Computed values

formula & case & functional & remark & result \\
\hline
clean W(110) & MoCl5 adsorbed on a full inhibitor layer of 3-hexyne (bound by hexyne → C6H9* + ½ H2; 3.4 per nm²), 1.48 nm² cell, gas at 10 Pa & transition-state theory on rev-vdW-DF2//r2SCAN+rVV10 & not checked against measurements; each molecule is taken to wait as the bound ion; the adsorbed precursor is ionized, so this holds only at about one per cell; with estimated vibrations & log10 of the equilibrium fractional coverage by the intact molecule at 400 °C, ignoring reactions -4.6 \\
amorphous SiO$_{2}$ surface with an OH density of 4.1 nm⁻² & bis(cyclopentadienyl)dihydridomolybdenum adsorbed, 1.45 nm² cell, gas at 10 Pa & transition-state theory on rev-vdW-DF2//r2SCAN+rVV10 & not checked against measurements; one patch of a glass that a learned potential made; the slab has a lower form & log10 of the equilibrium fractional coverage by the intact molecule at 250 °C, ignoring reactions -3.2 \\
bare Ru(0001) & (1-ethyl-1,4-cyclohexadiene)(ethylbenzene)ruthenium adsorbed on a full inhibitor layer of acetic acid (bound by AcOH → C2H3O2* + ½ H2; 7.6 per nm²), 1.57 nm² cell, gas at 10 Pa & transition-state theory on r2SCAN+rVV10 & not checked against measurements; with estimated vibrations & log10 of the equilibrium fractional coverage by the intact molecule at 250 °C, ignoring reactions -10.9 \\
amorphous Ta$_{2}$O$_{5}$ surface with an OH density of 4.7 nm⁻² & tricarbonyl(2,3-dimethylbutadiene)ruthenium adsorbed, 1.27 nm² cell, gas at 10 Pa & transition-state theory on optB88-vdW//r2SCAN+rVV10 & not checked against measurements; one patch of a glass that a learned potential made; the slab has a lower form & log10 of the equilibrium fractional coverage by the intact molecule at 250 °C, ignoring reactions -2.5 \\
amorphous Al$_{2}$O$_{3}$ surface with an OH density of 7.2 nm⁻² & MoCl5 adsorbed on a full inhibitor layer of hexafluoroacetylacetone (enol) (bound by Hhfac + OH* → C5HO2F6* + H2O; 2.7 per nm²), 1.11 nm² cell, gas at 10 Pa & transition-state theory on optB88-vdW//r2SCAN+rVV10 & not checked against measurements; one patch of a glass that a learned potential made; the slab has a lower form; with estimated vibrations & log10 of the equilibrium fractional coverage by the intact molecule at 400 °C, ignoring reactions -8.7 \\
clean Mo(110) & H2 adsorbed on a full inhibitor layer of (dimethylamino)trimethylsilane (bound by SiMe3(NMe2) → SiC5H14N* + ½ H2; 2.0 per nm²), 1.54 nm² cell, gas at 10 Pa & transition-state theory on r2SCAN+rVV10 & this method missed its lab check on layers' densities and losses & log10 of the equilibrium fractional coverage by the intact molecule at 250 °C, ignoring reactions -7.7 \\
amorphous Si$_{3}$N$_{4}$ with 4.3 NH$_{2}$ and 4.3 NH per 100 Å² of surface & (dimethylamino)trimethylsilane adsorbed, 1.16 nm² cell, gas at 10 Pa & transition-state theory on optB88-vdW//r2SCAN+rVV10 & not checked against measurements; one patch of a glass that a learned potential made; the slab has a lower form & log10 of the equilibrium fractional coverage by the intact molecule at 250 °C, ignoring reactions -6.3 \\
amorphous HfO2 with 6.7 OH per nm² & PH3 adsorbed, 1.19 nm² cell, gas at 10 Pa & transition-state theory on optB88-vdW//r2SCAN+rVV10 & not checked against measurements; one patch of a glass that a learned potential made & log10 of the equilibrium fractional coverage by the intact molecule at 250 °C, ignoring reactions -5.6 \\